Simulation summary

| formula | symmetry | case | method | remark | substitutional energy [eV] |
|---|---|---|---|---|---|
| Ba6FO5 | C2/m | selenium dopant on an oxygen site (site 2 of 3), sublattice concentration 1/15 | optPBE-vdW | doubtful: it includes the strain energy of another functional's geometry | 2.7 |